DFT results

ordered Hg0.5Zn0.5S (R3m)
functional: Stillinger-Weber (force field)
volume: 22.3 Å³/atom

Cd3PSb (Pmm2), +0.5% biaxial strain in the (001) plane
functional: PET-OMat-S (machine-learned potential)
volume: 28.1 Å³/atom

Al3P2As (C222), (001)-plane biaxial strain: +2.4%
functional: GFN1-xTB (tight binding)
ΔE vs. the undeformed cell: 6.899 meV/atom
direction-averaged in-plane stress σ_ip (positive for tension): 2.087 GPa

ordered Si0.5Sn0.5 (C2/c), (001) in-plane biaxial strain of +1%, no out-of-plane cell relaxation
functional: DFT-PBE
remark: doubtful: the gap is so narrow that the bands may be crossed or inverted
calculated band-gap energy: 0.12 eV